When HgZnSe₂ (mercury zinc selenide) (P3m1, no. 156) (uniaxial strain ∥ [0001]: -1%) is calculated with SevenNet-l3i5 (machine-learned potential), the energy relative to the unstrained cell is 0.590 meV/atom and the uniaxial stress, positive in tension is -0.691 GPa.
When FeCr₂S₂Se₂ (C2/m, no. 12) (ε_biax = -1.6% in the (001) plane) is calculated with MACE-MPA-0 (machine-learned potential), the energy relative to the unstrained cell is 2.671 meV/atom and the mean in-plane stress, positive in tension is -1.492 GPa.
When cadmoselite (CdSe) (uniaxial strain ∥ [0001]: +2%) is calculated with PET-OMat-S (machine-learned potential), the energy relative to the unstrained cell is 2.134 meV/atom and the uniaxial stress, positive in tension is 1.139 GPa.
When MgZn₂O₃ (magnesium zinc oxide) (Imm2, no. 44) (+3.6% shear deformation between [001] and [100]) is calculated with DFT-PBE, the energy relative to the unstrained cell is 3.416 meV/atom and the shear stress is 2.473 GPa.
We ran DFT-PBEsol on NaLaHf₂O₆ (sodium lanthanum hafnium oxide) (I4̄2m, no. 121) (+2% [001] uniaxial strain, lateral dimensions fixed) (remark: doubtful) and found that its energy relative to the unstrained cell is 5.337 meV/atom.
When WTi₃Si₄ (tungsten titanium silicide) (Pm, no. 6) (uniaxial strain ∥ [100]: -0.5%) is calculated with PET-OMat-S (machine-learned potential), the energy relative to the unstrained cell is 0.313 meV/atom and the uniaxial stress, positive in tension is -1.427 GPa.
We ran PET-OMAD-S (machine-learned potential) on an isolated sheet of Pt₃S₃Te₂Se (isotropic in-plane strain of +1%) and found that its energy relative to the unstrained cell is 1.723 meV/atom and its mean in-plane stress, positive in tension is 0.687 N/m.
We ran PET-OMAD-S+D3(BJ) (machine-learned potential) on P-Cu₂WS₄ ((001) plane strained biaxially by +3%, remaining dimensions unchanged) and found that its energy relative to the unstrained cell is 14.98 meV/atom and its mean in-plane stress, positive in tension is 3.833 GPa.
When LaYH₆O₆ (P6̄, no. 174) (ε_biax = +1.2% in the (0001) plane) is calculated with PET-OMat-S (machine-learned potential), the energy relative to the unstrained cell is 0.766 meV/atom and the mean in-plane stress, positive in tension is 1.016 GPa.
We ran PBE+D3(BJ) on WMoS₂Te₂ (P6̄m2, no. 187) (+0.75% shear deformation between [112̄0] and [0001]) and found that its energy relative to the unstrained cell is 0.092 meV/atom and its shear stress is 0.193 GPa.
When Ge₃Si (P6̄m2, no. 187) (uniaxial strain ∥ [0001]: -2%) is calculated with PET-OMAD-S (machine-learned potential), the energy relative to the unstrained cell is 3.598 meV/atom and the uniaxial stress, positive in tension is -2.681 GPa.
When the Co-Pd compound CoPd (P6̄m2, no. 187) (+2.4% [112̄0] uniaxial strain, lateral dimensions fixed) is calculated with MEAM (force field), the energy relative to the unstrained cell is 7.301 meV/atom and the uniaxial stress, positive in tension is 7.119 GPa.
We ran TPSS on BaGeF₆ (R3̄m, no. 166) (ε_biax = +2.4% in the (0001) plane) and found that its energy relative to the unstrained cell is -0.630 meV/atom and its mean in-plane stress, positive in tension is 2.034 GPa.
When α-quartz SiO₂ (ε_biax = -0.5% in the (0001) plane) is calculated with DFT-PBE, the energy relative to the unstrained cell is 0.329 meV/atom and the mean in-plane stress, positive in tension is -0.401 GPa.
We ran PET-OMat-S (machine-learned potential) on the Pd-Au-Bi compound PdAuBi₈ (C222, no. 21) (uniaxial strain ∥ [010]: -0.75%) and found that its energy relative to the unstrained cell is 0.233 meV/atom and its uniaxial stress, positive in tension is -0.356 GPa.
When Pd2Au2In3Sn (Amm2) (+2.4% uniaxial strain along [001], other dimensions held) is calculated with MACE-MPA-0 (machine-learned potential), the energy relative to the unstrained cell is 3.969 meV/atom and the uniaxial stress, positive in tension is 2.462 GPa.